Simulation summary

## Ge3Si3N8 [C2], +3.6% uniaxial strain along [100], other dimensions held
PBE results
mean distance to the nearest neighbour: 1.789 Å
shortest distance from Ge to its first shell of neighbours: 1.860 Å
longest distance from Ge to its first shell of neighbours: 1.902 Å

## monoclinic Ge1 O4 Sn3 [Cm]
LDA results
hole mass (harmonic mean over directions): 1.165 m_e

## orthorhombic LaSb2 (lanthanum antimonide) [Cmcm], ε_biax = +1% in the (001) plane
PBEsol results
density of states within about 0.2 eV of the Fermi level: 0.502 states/eV per atom
energy relative to the unstrained cell: 1.186 meV/atom
mean in-plane stress, positive in tension: 0.806 GPa

## rhombohedral MgGa5P4 (magnesium gallium phosphide) [R3m]
GFN1-xTB (tight binding) results
lowest optical phonon at the zone centre (negative if imaginary): 28.08 cm⁻¹

## tetragonal VNbO4 (vanadium niobium oxide) [I-4m2]
r²SCAN results
net moment: 0.33 μB per atom

## orthorhombic Ti-W-Ru-Ni compound TiWRu3Ni3 [Pmm2], ε_biax = +4.5% in the (100) plane
rSCAN results
computed band gap: 0.00 eV

## rhombohedral Sn5Si9 (tin silicide) [R3m]
PET-OMAD-S (machine-learned potential) results
bulk modulus: 64 GPa

## orthorhombic Pb2HfTiO6 (lead hafnium titanium oxide) [Pmm2]
HSE06 results
computed smallest direct gap: 3.626 eV

## HfTa3C2As2 [P3m1]
PBE results
density of states within about 0.2 eV of the Fermi level: 0.798 states/eV per atom

## rhombohedral Pd-Al-Sn compound Pd4Al3Sn [R3], lattice fixed to that of Pd4Al3Ge
r²SCAN results
density of states within about 0.2 eV of the Fermi level: 0.189 states/eV per atom

## rhombohedral Al2 P1 Sb1 [R3m], 50% unlike-species pairs, Pm ordering
PBE results
remark: doubtful: it includes the strain energy of another functional's geometry
energy relative to the R3m order: -0.015 meV/atom

## TeSe5 [P1]
GLLB-SC results
computed band gap: 0.61 eV

## tetragonal Sc3GaAlN5 (scandium gallium aluminum nitride) [I4mm], ε_biax = +1.5% in the (001) plane, all other strains zero
r²SCAN results
mean electron mass: 0.30 electron masses

## orthorhombic RbNaLi2O2 (rubidium sodium lithium oxide) [Pmn21], +2.4% axial strain along [001] at fixed cross-section
PBEsol results
computed smallest direct gap: 1.586 eV

## InAlO3 [R3m]
PBE+D3(BJ) results
density: 5.242 g/cm³
mean distance to the nearest neighbour: 1.992 Å
lattice constant a: 3.155 Å
lattice constant c: 20.92 Å
mean distance from the In site to its 4 nearest neighbours: 2.034 Å

## IrCo2Cu2Al10 [P4mm], +3% biaxial strain in the (001) plane, other dimensions held
RPBE results
computed band gap: 0.00 eV